First-principles data

Within PBEsol, Hg₂Mg₅S₄Se₃ [#160] is found to have a CBM effective mass of 0.11 m0.